First-principles data

When an O atom (bonded to 3 In; 3.00 Å from the defect) at an O vacancy (charge +2; the missing O was bonded to 4 In; nearest metals In at 2.4 Å, In at 2.4 Å, In at 2.5 Å, In at 2.6 Å and Zn at 3.7 Å) in non-crystalline In-Zn oxide of metal composition In:Zn = 5:1 is calculated with DFT (r2SCAN) (remark: such values missed their lab check; a learned potential made the glass), the oxygen-17 quadrupolar coupling C_Q is 5.19 MHz and the EFG asymmetry parameter η is 0.40. When the reaction B-O + CH3OH → B-OCH3 + H-O of one molecule with one B-O bond in B/P co-doped amorphous silica (3 B and 2 P per 14 Si, Si$_{28}$B$_{6}$P$_{4}$O$_{75}$ supercell) (mean over 3 typical bonds) is calculated with rev-vdW-DF2 on r2SCAN+rVV10 geometries (remark: barely checked against measurements; the glass is a bond-switching model; probably about 0.2 eV too low, to judge by coupled cluster on molecules; at some sites the attacked bond doesn't fully break; at some sites the energy may include a settling of the glass), the E$_{TS}$ (vs. free gas + empty glass) is 1.29 eV. When an O atom (neighbours Ga at 1.87 Å (which has 5 O), Zn at 2.02 Å (4 O), Ga at 2.10 Å (5 O), In at 2.25 Å (5 O)) in amorphous InGaZnO_x (In/Ga/Zn molar ratio 1/1/4) (defect-free, quenched sample 6) is calculated with LAK ΔSCF on r2SCAN geometries (remark: not checked against measurements; a learned potential made the glass), the oxygen 1s core-level binding energy minus its mean value in the film without defects is -0.14 eV. When the band of the bend of OH bonded to two Hf (the higher in wavenumber of 2 such; one mode per cell) at the reacting site before the step O-H* + AlEt3 → O-AlEt2* + C2H6 on hydroxylated (-111) surface of monoclinic HfO$_{2}$ with 2.3 terminal OH/nm² and 2.3 bridging OH/nm² (1.3 nm² cell) is calculated with rev-vdW-DF2 (remark: not checked against measurements), the IR intensity per cell with the field normal to the surface is 0.2 km/mol. When WCl$_{5}$ on the clean Ti-terminated TiN(111) surface (coverage 1.08 per nm², reacted: split into W (on Ti) and 5 × Cl (on Ti), 5 W-Cl bonds opened) is calculated with rev-vdW-DF2 (remark: the same calculation in r2SCAN+rVV10 missed its lab check; other products may be lower), the adsorption energy with surface reaction, referenced to the gas-phase molecule (exothermic negative) is -11.36 eV. We ran ωB97M-V//ωB97X-D3(BJ) on the oxidative addition Mo(CH$_{2}$CHCHCH$_{2}$)$_{2}$(g) + CH$_{3}$CH$_{2}$I(g) → Mo(CH$_{2}$CHCHCH$_{2}$)$_{2}$(C$_{2}$H$_{5}$)I(g) (remark: this method missed its lab check on activation energies; backside and radical paths weren't searched) and found that its ΔH‡(298 K) relative to separated reactants on the singlet surface is 5.4 kJ/mol. When the oxidative addition Rh(CH$_{2}$CHCH$_{2}$)(CO)$_{2}$(g) + H$_{2}$S(g) → RhH(CH$_{2}$CHCH$_{2}$)(SH)(CO)$_{2}$(g) is calculated with transition-state theory with Eckart tunneling on CCSD(T)//ωB97X-D3(BJ) (remark: the same calculation in ωB97M-V missed its lab check on rates; may be far slower at low pressure; its basis overbinds saddles with such heavy atoms, so the barrier is probably too low), the log10 rate constant (cm3 molecule-1 s-1, 100 °C, high-P limit) is -21.8, the log10 rate constant (cm3 molecule-1 s-1, 200 °C, high-P limit) is -20.1, the log10 rate constant (cm3 molecule-1 s-1, 300 °C, high-P limit) is -18.9 and the log10 rate constant (cm3 molecule-1 s-1, 400 °C, high-P limit) is -18.1. When the band of the antisymmetric deformation of CH3 bonded to N (12 modes per cell) at the reacting site after the step O-H* + Hf(NMe2)4 → O-Hf(NMe2)3* + HNMe2 on AlN(10-10) passivated with one OH group on every outermost Al and one H atom on every outermost N (0.9 nm² cell) is calculated with DFT-PBEsol (remark: not checked against measurements; the product may have lower forms), the IR intensity per cell with the field normal to the surface is 13 km/mol. When Pca2₁ Hf$_{0.5}$Zr$_{0.5}$O$_{2}$ with 6.25% Ce on the cation sites (clamped to the polar phase's (001) plane at +3% biaxial strain, in its own lowest orientation, one quasi-random Hf15Zr15Ce2O64 cell) is calculated with HSE06 on r2SCAN+rVV10 geometries (remark: not checked against measurements), the ΔE vs. polar Pca21 film is -20.9 meV per formula unit. When parallel two-layer GaS with the top layer sliding from BccB to CaaC over an AbbA bottom layer (under a vertical pressure of 4 GPa, sites lettered from the bottom, anions in capitals) is calculated with r2SCAN+rVV10 (remark: not checked against measurements), the C12 component of the monolayer's 2D stiffness tensor is 22.9 N/m. When the reaction Pt(CH3)3(Cp)* → Pt(CH3)2(Cp)* + CH3* on Si-terminated PtSi(011) (axes b < a < c) precovered with 2.5 H per nm² (1.58 nm² cell) is calculated with RPBE//rev-vdW-DF2 (remark: only an estimate, as no saddle converged; it binds differently on the clean surface), the TS energy shift, covered minus clean surface, gas-referenced is 0.18 eV. When a pair made of an arsenic dopant on a silicon site and a zirconium dopant on a silicon site (AsSi–ZrSi) in alpha-quartz silicon(IV) oxide (net spin 1 μB at charge 0 and 0 μB at charge -1) is calculated with HISS (remark: one charge is never the lowest (negative U); this method missed its lab check), the charge-state transition level (0/−1) referenced to the VBM is 4.33 eV and the charge-state transition level (0/−1) under the CBM is 4.64 eV.